| Crystal | Case | Functional | Remark | Valence-band maximum (VBM) vs. vacuum above the slab [eV] | Vacuum-aligned CBM (top-side vacuum reference) [eV] |
|---|---|---|---|---|---|
| monolayer SnSe2 on a polar monolayer of α-In2Se3-type Ga2Se3 | 1×1 on 1×1 cells, the polar layer strained to fit, the polar layer's dipole away from SnSe2, which lies on its sixfold side | rev-vdW-DF2 | not checked against measurements | -6.146 | -5.432 |
| 4-layer stack of H-MoTe2 in AbA BcB CaC AbA stacking | sites lettered from the bottom, anions in capitals | rev-vdW-DF2 | not checked against measurements | -5.063 | -4.248 |